Calculated properties

FeCo2NiB4 in Pm, -4.5% biaxial strain in the (100) plane, other dimensions held / revPBE / density of electronic states g(E) within roughly 0.2 eV on either side of the Fermi level 0.255 states/eV per atom / spin polarization P close to the Fermi level -24.49 % / largest local magnetic moment (spin contribution) 0.251 Bohr magnetons
Ba$_2$InTaO$_6$ in P4/mmm, -0.5% biaxial strain in the (110) plane / GGA-PBEsol / unit-cell parameter a 4.109 Å / unit-cell parameter c 8.375 Å / density ρ 7.826 g/cm³ / average nearest-neighbour interatomic distance 2.170 Å / shortest Ba–neighbor distance in the first coordination shell 2.817 Å / largest Ba–ligand distance in the first coordination shell 3.054 Å